Calculated properties

The etch step (*Ge)SiBr3 + H(g) → *Ge• + SiHBr3(g) (H• breaking the last Si-Ge back bond, from the Si side) on Ge(111), with one H on each top Ge atom (1.25 nm² cell) was studied in RPBE//r2SCAN+rVV10 (remark: not checked against measurements), where its reaction energy (from the separated reactants to the separated products) equals -1.81 eV, its reaction energy (from the separated reactants to the adsorbed products, before desorption) equals -1.57 eV and its desorption energy of the gaseous product equals -0.24 eV. NHN(a) → N2(a) + H(a) on the Rh(100) facet was studied in rev-vdW-DF2 (remark: not checked against measurements), where its reaction energy (each species adsorbed separately) equals -0.32 eV. Within optB88-vdW//rev-vdW-DF2, the reaction Ni(CH3CH(CH2)CH3)(tmeda)Cl* + H* → Ni(tmeda)Cl* + CH3CH(CH3)CH3* on Al-terminated NiAl(100) (tmeda: tetramethylethylenediamine) (remark: this method puts whole depositions too far uphill) is found to have a reaction energy (each species adsorbed separately) of -2.59 eV. The etch step (*N)SiF3 + Cl2(g) → *NCl + SiClF3(g) (Cl2 breaking the last Si-N back bond; once the site has reacted with 2 HF; the site also has a dative bond) on β-phase Si3N4 (0001) surface functionalized with NH2 at 6.0 groups/nm² and NH at 6.0 groups/nm² (1.50 nm² cell) was studied in RPBE//r2SCAN+rVV10 (remark: not checked against measurements; other bonds change too; the reference surface relaxed to a lower form), where its reaction energy (from the separated reactants to the separated products) equals -0.19 eV. Within rev-vdW-DF2//r2SCAN+rVV10, the reaction O-H* + O-Ti(NMe2)3* → (O)2Ti(NMe2)2* + HNMe2 (later ligand exchange; following O-H* + Ti(NMe2)4 → O-Ti(NMe2)3* + HNMe2; the grafted Ti is bonded to one O and one OH of the surface) on hydroxylated h-La2O3(0001) with 10.0 OH/nm² (1.20 nm² cell) (remark: not checked against measurements) is found to have a reaction energy (to the adsorbed products, before desorption) of -0.01 eV. Within RPBE//rev-vdW-DF2, the reaction Al(C2H5)Cl2* → Al(C2H5)Cl* + Cl* on Al/Ru-terminated RuAl(110) (remark: this method puts whole depositions too far uphill) is found to have a reaction energy (each species adsorbed separately) of 0.16 eV. Within HSE06-D3(BJ)//r2SCAN+rVV10, the etch step (*Ge)(*GeH)(*Si)SiH + F2(g) → (*Ge)(*GeH)SiHF + *SiF (F2 breaking the Si-Si back bond) on (2×1) Si0.5Ge0.5(100) with one hydrogen atom chemisorbed on each atom of the surface dimers (at the Si that starts bonded to H at 1.49, Si at 2.36, Ge at 2.40 and Ge at 2.45 Å, whose 2.36 Å bond breaks, 1.22 nm² cell) (remark: not checked against measurements; one random arrangement of the alloy) is found to have a reaction energy (from the separated reactants to the product) of -6.83 eV. Within optB88-vdW//rev-vdW-DF2, Al–CH3CH(CH2)CH3 bond scission in adsorbed Al(CH3CH(CH2)CH3)2(EtCp) giving Al(CH3CH(CH2)CH3)(EtCp)* + CH3CH(CH2)CH3* on Ni2Al3(10-11) with Al termination (remark: this method puts whole depositions too far uphill; an adsorbate's ring lies on the surface, and has nearly left its metal) is found to have a reaction energy (each species adsorbed separately) of -0.45 eV. the reaction SiH3CH3* → CH3* + SiH3* on Ru/Si-terminated CsCl-type RuSi(110) precovered with 7.2 Cl per nm² (0.97 nm² cell) was studied in rev-vdW-DF2 (remark: not checked against measurements; the layer rearranges into a higher form than its reference, and a lower one may exist; the surface itself rearranges), where its reaction energy (each species adsorbed separately) equals 0.63 eV. Within RPBE//rev-vdW-DF2, the reaction OH* → H* + O* on Ni-terminated δ-Ni2Si(100) (axes b < a < c) precovered with 13.4 Si per nm² (1.05 nm² cell) (remark: not checked against measurements; the surface itself rearranges) is found to have a reaction energy (each species adsorbed separately) of -0.46 eV. Within rev-vdW-DF2, the reaction Cu(vtms)* → Cu* + vtms* on Al/Cu-terminated θ-CuAl2(101) (vtms: vinyltrimethylsilane, SiC5H12) (remark: this method puts whole depositions too far uphill) is found to have a reaction energy (each species adsorbed separately) of -0.04 eV. The reaction CH3* + H* → CH4(g) (recombinative desorption) at the two atoms of one dimer (Si-CH3 and Si-H) on 3C-SiC(001)-2×1 with H on all other surface sites (1.52 nm² cell) was studied in r2SCAN+rVV10 (remark: not checked against measurements; other bonds change too), where its reaction energy (to the separated products) equals 2.83 eV, its reaction energy (to the adsorbed products, before desorption) equals 2.65 eV and its desorption energy of the gaseous product equals 0.18 eV. Within r2SCAN+rVV10//rev-vdW-DF2, the reaction ZrI4* + AlCl2* → AlCl2I* + ZrI3* on Al-terminated D023-ZrAl3(110) (remark: this method puts whole depositions too far uphill) is found to have a reaction energy (each species adsorbed separately) of 0.18 eV. The reaction Si-O + H2S → Si-SH + H-O of one molecule with one Si-O bond in porous organosilica glass (SiCOH) with Me/Si = 2/3 (simulation cell: Si27C18O45H54) (at one 1.63 Å bond picked for a low transition state, with the attacked Si bonded to 3 O and 1 C, and the leaving O to 2 Si at an angle of 144° to the bond) was studied in rev-vdW-DF2 on r2SCAN+rVV10 geometries (remark: the same calculation in r2SCAN+rVV10 missed its lab check on reaction energies; the glass is a bond-switching model), where its reaction energy (from the free gas and the empty glass, negative if favourable) equals 0.29 eV. Within rev-vdW-DF2, the reaction H2* → 2 H* on Mo(110) precovered with 12.5 NH per nm² (1.12 nm² cell) (remark: not checked against measurements) is found to have a reaction energy (each species adsorbed separately) of -0.69 eV. Within HSE06-D3(BJ)//r2SCAN+rVV10, the ligand transfer F* + Al(C2H5)3 → C2H5* + AlF(C2H5)2, which hands C2H5 to a top Zr atom (originally bonded to 6 F) on β-phase ZrF4(100) (1.54 nm² cell) (remark: not checked against measurements; the product has a lower form) is found to have a reaction energy (from the separated reactants to the separated products) of 0.59 eV and a desorption energy of the gaseous product of 2.35 eV.